First-principles data

Crystal  Symmetry  Case  Theory  Remark  Result  experiment
SnGe  R-3m  (11-20) surface, slab thickness 4.3 Å, H-passivated  PET-OMat-S (machine-learned potential)  -  γ (relative to bulk and molecular H2) 0.233 J m⁻²  -
W  Im-3m  (111) surface, 6.4 Å film  MACE-MPA-0 (machine-learned potential)  -  E_surf 3.99 J m⁻²  W (Im-3m): mean surface energy 2.9 J/m² (crystal-vapour)
NbMn  -  (010) film, about 11 Å thick ({110} on the underlying cubic axes), with Fe for the outermost Mn  DFT-PBEsol  -  mean nearest-neighbour distance 2.528 Å; thickness excluding van der Waals radii 9.124 Å; distance from a substituent to the closest unsubstituted atom of the slab 2.467 Å  -
PdPb4  Ccce  -  DFT-PBE  -  DOS near EF (about ±0.4 eV) 0.495 states/eV per atom  -
Li3YBi2  P-3m1  (10-10) surface, 4.0 Å film  PET-OMAD-S (machine-learned potential)  -  E_surf 0.87 J m⁻²  -
Cs2SnI6 (cesium tin(IV) iodide)  Fm-3m  neutral Cs-site vacancy, 36-atom supercell  PBE0  -  theoretical widest DOS gap near the Fermi level EF 0.870 eV; theoretical gap between the highest occupied and lowest unoccupied levels 0.492 eV; largest local magnetic moment (spin contribution) 0.031 Bohr magnetons  -
In3GaSe4  P3m1  neutral Ga-site vacancy (site 2 of 2), 48-atom cell, chemical potentials of the pure elements  PBE+D4  doubtful: it includes the strain energy of another functional's geometry  energy of formation 1.96 eV  -
Ga4Al2N3As3  P3m1  -  DFT (LDA)  -  DOS near EF (about ±0.4 eV) 0.084 states/eV per atom  -
PtPdSi  C2/m  (100) surface, 6.5 Å slab  optB88-vdW  -  work function 4.72 eV  -
CdI2-type iron(II) bromide  -  sheet, 2L  DFT (LDA)  -  work function 5.07 eV  -
L11 PtAg  -  (11-20) surface, 5.6 Å slab  DFT-PBE  -  work function 4.56 eV  -
NiCuAl3  P3m1  (11-20) surface, 6.1 Å slab  DFT-PBEsol  -  work function 4.65 eV  -
LaGd3O6  Pm  P-on-O substitution (site 1 of 6), 1 of 18 replaced  DFT-PBE  -  net spin magnetisation per cell 64 Bohr magnetons; largest local magnetic moment (spin contribution) 6.800 Bohr magnetons  -
ZrSn3S8  C2/m  -  SevenNet-l3i5+D3(BJ) (machine-learned potential)  -  K0 39 GPa  -
NbMoCN  P3m1  -  PET-MAD-S 1.6 (machine-learned potential)  -  modulus of rigidity (Hill average) 153.3 GPa; E_VRH 386.6 GPa; C11 490.3 GPa; C12 234.6 GPa; C13 97.38 GPa; C33 583.4 GPa  -
LuYIr6B3C  P-6m2  -  DFT-PBE  doubtful: the cell and its end members may not have kept one structure  ΔH_mix relative to LuYIr6B4 (P6/mmm) and LuYIr6C4 (P6/mmm) -6.035 meV/atom  -
Mg4SiGe  P4/mmm  neutral Ge-site vacancy, 24-atom cell, chemical potentials of the pure elements  LAK  doubtful: it includes the strain energy of another functional's geometry  energy of formation 2.71 eV  -
K4PtPd  R-3m  -  r2SCAN+rVV10+SOC  -  direction-averaged hole mass mh (harmonic mean) 1.579 m_0  -
RuNi  P4/mmm  (110) surface, 9.2 Å film  DFT-PBE  -  DOS near EF (about ±0.2 eV) 1.601 states/eV per atom  -
NaLiNb2O6  R3  F-on-O substitution (3-fold site), 1 of 24 replaced  vdW-DF-cx  doubtful: it includes the strain energy of another functional's geometry  ΔE_sub -0.02 eV  -
Mg2BeCd2Te5  R3m  (11-20) surface, 9.0 Å slab  DFT-PBE  -  electron affinity χ 3.61 eV  -
LuNi2B2C  I4/mmm  (100) surface, 5.1 Å film  DFT-PBEsol  -  mean nearest-neighbour distance 1.814 Å; slab thickness between the outermost nuclei 3.614 Å; separation of the closest pair of atoms 1.449 Å  -
HCdOCl  P63mc  (11-20) surface, 9.1 Å slab  DFT-PBE  -  electron affinity χ 4.04 eV  -
tetragonal thallium indium diselenide  I4/mcm  -  DFT-r2SCAN  -  theoretical widest DOS gap near the Fermi level EF 1.042 eV; theoretical gap between the highest occupied and lowest unoccupied levels 1.042 eV  band gap 1.1 eV
WAsBr  P63mc  -  PET-MAD-S 1.6+D3(BJ) (machine-learned potential)  -  V/N 20.8 Å³/atom  -
Ge2SiN4  I-42d  neutral antisite Ge on the Si sublattice, 28-atom cell, chemical potentials of the pure elements  PET-OMat-S (machine-learned potential)  -  energy of formation 2.50 eV  -
PtCuGaAs  P3m1  -  DFT-PBEsol  -  V/N 16.2 Å³/atom  -
ZrBr4 (zirconium tetrabromide)  P2/c  -  DFT (LDA)  doubtful  direction-averaged hole mass mh (harmonic mean) 0.921 m_0  -
wurtzite SiGe  P63mc  (10-10) surface, 10.2 Å film, hydrogen-capped  DFT-PBE  doubtful: it includes the strain energy of another functional's geometry  γ (relative to bulk and molecular H2) 0.218 J m⁻²  -
Pd6Si2Ge  P-6  -  PET-OMat-S (machine-learned potential)  -  formation energy -0.65 eV atom⁻¹  -
HfTi3O8  I-42m  -  MS2  doubtful: it includes the strain energy of another functional's geometry  ΔH_mix relative to HfO2 (P42/nmc) and TiO2 (P42/nmc) -9.876 meV/atom  -
BiAsSb2S6  Cm  -  r2SCAN+D3(BJ)  doubtful  electron effective mass 0.38 m_0  -